Simulation summary

formula; space group; case; theory; remark; result
β-ZrF4(100) with one added ZrF4 unit; -; reaction Zr(tfac)2* + F* + Htfac(g) → Zr(tfac)3* + HF(g) (tfac = trifluoroacetylacetonate) at the added Zr atom (originally bonded to 6 F), 1.54 nm² cell; HSE06-D3(BJ)//r²SCAN+rVV10; "not checked against measurements; crowded by its periodic images"; reaction energy of the ligand's uptake 0.00 eV
θ-Al2O3; C2/m; Hf on Al's site next to Mg on Al's site, charge +1, spin 1/2, on the Al site with 6 O at a mean 1.93 Å and the Al site with 6 O at a mean 1.93 Å, about C1 symmetry, nucleus: O with 2 Al at 1.83 to 1.96 Å and 1 Mg at 2.08 Å, with the most spin; HSE; HSE06, which gave the structure, may spread the hole too far; net p spin on the atom (in its PAW sphere) 0.634 electrons
amorphous In-Ga-O with In:Ga = 3:1; -; "H atom (neighbours In at 1.92 Å (which has 5 O), In at 2.07 Å (6 O); nearest O at 2.55 and 2.62 Å) at an O vacancy holding two H (charge +2; as one H on metal and a hydroxyl; the missing O was bonded to 3 In and 1 Ga; nearest metals In at 2.1 Å, Ga at 2.2 Å, In at 2.2 Å, In at 2.5 Å and In at 3.4 Å)"; LAK on r²SCAN geometries; "such values missed their lab check, which had only other elements; a learned potential made the glass"; "quadrupole coupling C_Q of ²H 0.032 MHz; field-gradient asymmetry η 0.69"
amorphous In-Ga-Zn oxide (In:Ga:Zn = 1:4:1); -; O atom (bonded to 1 In, 2 Ga and 1 Zn at 1.91 to 2.16 Å), defect-free, quenched sample 6; r²SCAN with semicore states; "such values missed their lab check; a learned potential made the glass"; quadrupole coupling C_Q of ¹⁷O -1.56 MHz
adsorbate-free Ru(0001); -; band of the symmetric C-H stretch of CH2 bonded to O and Ru (one mode per cell) at the reacting site after the step OMe* → H2C=O* + H* (earlier: OMe is adsorbed alone), 1.0 nm² cell; r²SCAN+rVV10; "such values missed their lab check in r2SCAN+rVV10; the product may have lower forms"; "harmonic wavenumber 2961 cm-1; anharmonic wavenumber (Morse estimate) 2822 cm-1; harmonic wavenumber with D in place of H 2139 cm-1"
InN (hexagonal, P63mc) with 6.25% C occupancy on the In site (2.0×10²¹ cm⁻³); -; periodic array of neutral dopants, at the undoped r2SCAN lattice, site symmetry m, no spin-orbit coupling; TASK on r²SCAN geometries; "the same calculation in HSE06 missed its lab check; the host is distorted throughout the cell; the mass is rough, as the band is strongly mixed"; "optical effective mass of the electrons 0.631 m_e; unscreened plasma energy 2.09 eV"
a Si vacancy near the interface of Al2O3 on Si(001); -; 3.0 Å into the Si from interface 2, the lower (001) face of Si against Al2O3, at a site bonded to 4 Si; HSE; "one site in one model; includes a wider rearrangement of the stack; not converged with the cell's size; an unsure charge correction; this method missed its lab check"; effective correlation energy U (charge -3) -0.32 eV
reaction of [Sn(NH3)(H2O)4]²⁺ with NH3 in water to give [Sn(NH3)2(H2O)2]²⁺ and 2 H2O; -; -; ωB97M-V/SMD//B3LYP-D4 with 12 explicit outer waters; "this method missed its lab check; the method's mean absolute error on like measurements is 2.5 log units"; "log10 of the binding constant at 25 °C 4.3; standard Gibbs energy of reaction at 25 °C -24.3 kJ/mol"